formula & case & functional & remark & E$_{sub}$ (vs. bulk Be and bulk Zr) [eV] \\
\hline
Be on Zr's site in amorphous Ni50Zr50 & mean over sites & DFT (r2SCAN) & not checked against measurements; a learned potential made the glass; only 2 sites gave a value & 0.51 \\